Computed values

DFT-PBEsol run on CaCuCl₄ (calcium copper chloride) in No. 140 finished: reflectance at 589 nm = 12.20 %, refractive index at 589 nm = 1.905, extinction coefficient at 589 nm = 0.489, refractive index at 193 nm = 2.510, extinction coefficient at 193 nm = 1.092
DFT (LDA) run on wurtz-stannite Ag₂CdGeS₄, substitutional Bi on the Ge site (Bi_Ge), 1/4 substitution finished: net spin moment of the cell = 0.911 μB, largest spin moment on one atom = 0.093 μB
DFT (LDA) run on TiNbSb (titanium niobium antimonide) in No. 107, (100) slab, film thickness 8.8 Å finished: work function = 3.98 eV
DFT-HSE06 run on (010)-oriented caesium selenide surface in No. 43, film thickness 4.8 Å finished: ionization potential = 3.07 eV
vdW-DF3-opt2 run on Al4PN3 in Pm-3m (remark: doubtful: the cell and its end members may not have kept one structure) finished: energy of mixing from AlN and AlP in the Fm-3m structure = 545.9 meV/atom
DFT-HSE06 run on ThN, (001) film, about 13 Å thick finished: density of states within about 0.2 eV of the Fermi level = 0.349 states/eV per atom
HSEsol run on Cd4 S1 Te4 Zn1 in No. 5 finished: computed band gap = 1.33 eV
DD-r2SCANH run on monoclinic zinc tungsten oxide, substitutional La on the W site (La_W), 1/4 substitution (remark: doubtful: the k-mesh, or the interpolation on it, may be too coarse) finished: computed gap between filled and empty levels = 0.764 eV
DFT-PBEsol run on Pd₂AuSi₄ (palladium gold silicide) in No. 166 finished: bulk modulus = 144 GPa
r2SCAN+rVV10 run on Cs₆AlSb₃ (cesium aluminum antimonide) in No. 11, (010) slab, film thickness 6.4 Å finished: ionization potential = 1.78 eV
MACE-MPA-0 (machine-learned potential) run on Ga3B2P3Sb2 in R3m, (11-20) surface, 7.5 Å film finished: surface energy = 0.31 J/m²
DFT-HSE06 run on Zn5SSe2Te2 in I-4m2, (100) surface, 4.1 Å film finished: mean distance to the nearest neighbour = 2.412 Å, distance between the film's outermost nuclei = 3.180 Å, shortest distance between two atoms = 2.250 Å
DFT-HSE06 run on FrRb2Au3 in P4/mmm, neutral Au vacancy (next to 6 Au and 8 Rb), 24-atom cell, from the pure elements (remark: doubtful: it includes the strain energy of another functional's geometry) finished: formation energy = 0.24 eV
PET-OMat-S (machine-learned potential) run on Ta2Mo3 in R-3m, (0001) surface, 4.6 Å film finished: surface energy = 3.10 J/m²
SCAN+rVV10 run on SrPdTe (strontium palladium telluride) in No. 109, (110) slab, film thickness 14.1 Å (remark: doubtful: it includes the strain energy of another functional's geometry) finished: surface energy = 0.69 J/m²
DFT-PBEsol run on Hf5CoZn4 in P4/mmm, (110) surface, 9.1 Å film finished: work function = 4.33 eV
DFT-r2SCAN run on Zr₃NbAl₂C₂ (zirconium niobium aluminum carbide) in No. 156 finished: density of states within about 0.4 eV of the Fermi level = 0.358 states/eV per atom
DFT-PBEsol run on W-Co-Ni compound WCoNi₂ in No. 139, (100) slab, film thickness 5.2 Å finished: surface energy = 3.35 J/m²
DFT-HSE06 run on BaVSn₂F₈ (barium vanadium tin fluoride) in No. 2, (010) slab, film thickness 16.5 Å finished: electron affinity = 2.20 eV
DFT (LDA) run on MgHgSe₂ (magnesium mercury selenide) in No. 8 (remark: doubtful: it includes the strain energy of another functional's geometry) finished: formation energy = -0.69 eV per atom
HSE06+D3(BJ) run on Cd1 Hg2 S2 Se1 in No. 5, substitutional Br on the Se site (Br_Se), 1/4 substitution finished: computed widest gap near the Fermi level = 0.863 eV, computed gap between filled and empty levels = 0.000 eV
DFT-PBEsol run on Sr2AgPdNi7Au in P-6m2 finished: density of states within about 0.4 eV of the Fermi level = 1.173 states/eV per atom, spin polarisation near the Fermi level = -37.44 %, largest spin moment on one atom = 0.442 μB, energy of mixing from Sr2AgPdAu8 and Sr2AgPdNi8 in the P-6m2 structure = 14.09 meV/atom
DFT-HSE06 run on Fr1 Ga1 S1 Se1 in No. 2 finished: lattice constant a = 6.088 Å, lattice constant b = 7.471 Å, lattice constant c = 7.562 Å, density = 4.770 g/cm³, mean distance to the nearest neighbour = 2.689 Å, shortest distance between two atoms = 2.290 Å
PBEsol+DMFT run on LiRuBi₂O₆ (lithium ruthenium bismuth oxide) in No. 14 (remark: not the ground state) finished: largest lasting moment of a d shell in the paramagnet = 2.276 μB, largest instantaneous moment of a d shell = 2.600 μB